Simulation summary

| formula | symmetry | theory | lattice vibrational free energy at 50 K [meV/atom] | lattice vibrational free energy at 100 K [meV/atom] | lattice vibrational free energy at 200 K [meV/atom] | lattice vibrational free energy at 298 K [meV/atom] | lattice vibrational free energy at 600 K [meV/atom] | lattice vibrational free energy at 1000 K [meV/atom] |
|---|---|---|---|---|---|---|---|---|
| MgV4O9 | P4/n | r²SCAN+U | 75 | 74 | 66 | 52 | -28 | -187 |
| CaMn8S16 | P-3m1 | r²SCAN+rVV10 | 42 | 40 | 27 | 5 | -105 | -309 |
| Ba2Mg2P3 | C2/m | r²SCAN+rVV10 | 35 | 31 | 13 | -15 | -143 | -373 |
| UMoO5 | Pcca | r²SCAN+U | 63 | 62 | 52 | 33 | -59 | -236 |
| α-cristobalite GeO2 | - | r2SCAN | 79 | 77 | 68 | 51 | -33 | -197 |
| tolbachite (CuCl2) | - | r²SCAN+rVV10 | 32 | 28 | 8 | -23 | -158 | -398 |
| RbBiO2 | C2/c | r2SCAN | 40 | 35 | 14 | -16 | -149 | -384 |
| beta-Gd2B4O9 | - | r2SCAN | 107 | 106 | 101 | 90 | 29 | -100 |